Computed values

Experimentally, NaS (α, Na2O2 type, P-62m) at ambient pressure has a density of 2.01 g/cm³. According to r2SCAN, hexagonal sodium disulfide (space group P6̄2m, no. 189) (at 6 GPa) has a ρ of 2.383 g/cm³, an avg. NN distance rNN of 2.420 angstrom and a minimum Na–neighbor distance d_min of 2.698 angstrom.

According to PBEsol, monoclinic In₅AlSb₄As₂ (space group Cm, no. 8) has a ρ of 5.460 g/cm³, an avg. NN distance rNN of 2.661 angstrom, a lattice parameter a of 7.727 angstrom, a b-axis lattice constant of 13.35 angstrom, a cell parameter along the c axis of 7.732 angstrom and a conventional unit-cell parameter β of 109.3 °.

At the PBE level, hexagonal Na₈InAg₃Pb₄ (space group P6̄m2, no. 187) shows a ρ of 5.137 g/cm³, an avg. NN distance rNN of 3.141 angstrom, a lattice parameter a of 5.079 angstrom, a cell parameter along the c axis of 21.00 angstrom and an average first-shell bond length around the Ag site of 3.196 angstrom.

At the PBE level, Sc2InYN4 (space group P2/m) shows a ρ of 5.723 g/cm³, an avg. NN distance rNN of 2.296 angstrom, a lattice parameter a of 5.679 angstrom, a b-axis lattice constant of 3.306 angstrom, a cell parameter along the c axis of 5.746 angstrom and a conventional unit-cell parameter β of 109.9 °.

According to r2SCAN, LiAg2Al (space group P4/mmm) (P4/mmm order with 33% unlike pairs) has a ρ of 6.691 g/cm³ and an avg. NN distance rNN of 2.716 angstrom.

At the r2SCAN+rVV10 level, rhombohedral Ge₂GaSbTe₅ (space group R3m, no. 160) shows a ρ of 6.268 g/cm³, an avg. NN distance rNN of 2.854 angstrom, a lattice parameter a of 4.154 angstrom, a cell parameter along the c axis of 51.85 angstrom and a ⟨d⟩ from the Ga site to its 6 NNs of 2.874 angstrom.

At the PBE+D3(BJ) level, monoclinic ordered ReS₀.₇₅Se₀.₇₅Te₀.₅ (space group Pm, no. 6) shows a ρ of 9.398 g/cm³, an avg. NN distance rNN of 2.469 angstrom, a lattice parameter a of 5.942 angstrom, a b-axis lattice constant of 3.137 angstrom, a cell parameter along the c axis of 12.63 angstrom and a conventional unit-cell parameter β of 90.19 °.

According to PBEsol, monoclinic ordered GaP₀.₇₅As₀.₂₅ (space group Cm, no. 8) has a ρ of 4.477 g/cm³, an avg. NN distance rNN of 2.363 angstrom, a lattice parameter a of 12.88 angstrom, a b-axis lattice constant of 3.884 angstrom, a cell parameter along the c axis of 6.726 angstrom and a conventional unit-cell parameter β of 100.0 °.